Simulation summary

According to HSE06+D3(BJ), a substitutional Cl impurity at the Se site (ClSe) (site 3 of 7) in Ga6In2Se7S in P3m1 (1-in-21 replacement) (remark: doubtful) has a net magnetic moment of the simulation cell (spin only) of 1 Bohr magnetons.

According to BEEF-vdW, a (1 0 0) slab of Cu2Ag7 in C2/m (17.3-Å-thick slab) (remark: doubtful: it includes the strain energy of another functional's geometry) has a specific surface energy of 1.0 J/m².

At the PBEsol level, Ag3AuMg in Cmcm shows a bulk modulus B of 111 GPa.

According to PET-OMat-S+D3(BJ) (machine-learned potential), neutral interstitial Se (Se_i) in WSSe in Pmma (24-atom supercell, referenced to the pure elements) (remark: doubtful: the cells may differ in a second way, such as a distortion that only some of them made, so their differences needn't come from the stated change) has a formation energy of 3.0 eV.

According to r²SCAN, La4P3F in Cmmm has a lattice constant a of 8.369 angstrom, a b of 11.76 angstrom and a lattice constant c of 4.200 angstrom.

At the CHGNet 0.3.0 (machine-learned potential) level, In2Pd2Sc in P-3m1 shows an atomic volume of 20 Å^3/atom.

At the AM05 level, a substitutional Pb impurity at the As site (PbAs) (4-fold site) in NiRh4La2As3 in C222 (1-in-9 replacement) shows a density of states within about 0.4 eV of the Fermi energy of 0.852 states/eV per atom, a net magnetic moment of the simulation cell (spin only) of 0.001 Bohr magnetons and a largest on-site spin moment of 0.001 Bohr magnetons.

According to r2SCAN+SOC, the (110) surface of TaRu3Si2 in P4/mmm (8.2 Å film) (remark: doubtful: it includes the strain energy of another functional's geometry) has a specific surface energy of 2.2 J/m².

According to v2-sregTM, a (0001) slab of In3Pt2 in P-3m1 (16.6-Å-thick slab) (remark: doubtful) has a work function φ of 4.1 eV.

According to r²SCAN, a (0 1 0) slab of plutonium in Fddd (6.9-Å-thick slab) has a specific surface energy of 2.1 J/m².

At the HSE06 level, a (10-10) slab of Ga3PtMg3Ge2 in P-62m (11.7-Å-thick slab) shows a density of states within about 0.2 eV of the Fermi energy of 0.167 states/eV per atom.

According to r2SCAN+SOC, the (11-20) surface of LuPtP in P-6m2 (8.1 Å film) has a density of states within about 0.2 eV of the Fermi energy of 0.317 states/eV per atom.

At the r2SCAN+rVV10 level, a neutral Rb monovacancy (VRb) in Rb2TeN2 in C2/c (30-atom simulation cell) shows a net magnetic moment of the simulation cell (spin only) of 0.999 Bohr magnetons and a largest on-site spin moment of 0.203 Bohr magnetons.

At the PBEsol level, the (100) surface of CaNi4Sb2 in I4/mcm (7.6 Å film) shows a density of states within about 0.2 eV of the Fermi energy of 0.779 states/eV per atom.

At the HSE12s level, a (1 0 0) slab of CrMo4W4 in Fmmm (8.8-Å-thick slab) shows a theoretical VBM–CBM gap of 0.0 eV.

At the SevenNet-0 (machine-learned potential) level, SnMgP in P4/nmm (remark: without LO-TO splitting) shows an ω_max(Γ) of 331 cm-1.

At the HSE06 level, a (0 1 0) slab of BiLuSr2O6 in P21/c (11.9-Å-thick slab) shows a theoretical min. direct gap of 2.502 eV.

At the r²SCAN level, the (110) surface of Hf2Pt2InSb in I-42d (8.9 Å film) shows an average nearest-neighbor distance of 2.683 angstrom, a distance between the top and bottom atomic planes of the slab of 7.151 angstrom and a minimum atomic pair distance r_min of 2.617 angstrom.

At the r²SCAN level, a (11-20) slab of ZnCd2S2Te in P3m1 (6.2-Å-thick slab) shows an electron affinity (EA) of 3.8 eV.

At the r2SCAN+D3(BJ)-ATM+SOC level, GaBaP2O8 in P-3 shows a density of states within about 0.4 eV of the Fermi energy of 0.654 states/eV per atom.

According to PBEsol, a neutral Ir-on-Pt antisite in LaIr3Pt2 in P6/mmm (36-atom cell) has a density of states within about 0.4 eV of the Fermi energy of 0.854 states/eV per atom.

At the TM level, a neutral W vacancy (next to 2 Ti and 6 W) in Ti3W5 in C2/m (24-atom cell, W-rich) (remark: doubtful: it includes the strain energy of another functional's geometry) shows a formation energy of 4.0 eV.

At the PBEsol level, a (11-20) slab of SmNaSe2 in R-3m (6.3-Å-thick slab) shows a density of states within about 0.2 eV of the Fermi energy of 2.286 states/eV per atom, an electron spin polarization in an energy window around EF of 98.27 % and a largest on-site spin moment of 5.432 Bohr magnetons.

According to HSE06, SnSbO2Cl in Cmcm has a theoretical VBM–CBM gap of 2.3 eV.

According to PET-OMat-S (machine-learned potential), the (001) surface of Pt6Cu5Sb in Immm (11.9 Å film) has a specific surface energy of 1.8 J/m².

According to r²SCAN, AgBa2O4 in I4/mmm has a density of states within about 0.2 eV of the Fermi energy of 0.118 states/eV per atom.

According to r2SCAN+rVV10, a neutral S antisite on the Br site (SBr) in a sheet of ZrSHBr (48-atom supercell, referenced to the pure elements) has a formation energy of 1.3 eV.

According to vdW-DF-cx, a neutral Cu interstitial (Cu_i) in Zn2HgSeTe2 in P3m1 (36-atom supercell, referenced to the pure elements) (remark: doubtful: it includes the strain energy of another functional's geometry) has a formation energy of 1.7 eV.

At the r²SCAN level, WNbTa2C4 in R3m shows an atomic volume of 11 Å^3/atom.

According to PBEsol, Ta4Mo in R-3m has an atomic volume of 17 Å^3/atom.

At the r²SCAN level, a neutral O interstitial (O_i) in HfCo2CSi in Cmcm (30-atom simulation cell) shows a density of states within about 0.4 eV of the Fermi energy of 0.657 states/eV per atom.

According to PBEsol, Zr3Ni2Si4 in C2/m has a density of states within about 0.2 eV of the Fermi energy of 0.376 states/eV per atom, a Hill shear modulus of 93.01 GPa, an aggregate Young's modulus Y (VRH) of 235.6 GPa, a polycrystalline Poisson's ratio ν (Hill average) of 0.267, an isotropic aggregate VP of 6.891 km s⁻¹ and a S-wave velocity of the polycrystalline material of 3.886 km s⁻¹.